Calculated properties

Task: estimate the LDA result for ScCu2InO4 (space group C2/m) (-1% biaxial strain in the (001) plane).
Answer: energy difference ΔE with respect to the unstrained lattice 2.159 meV/atom and ⟨σ∥⟩ (tension positive) -2.439 GPa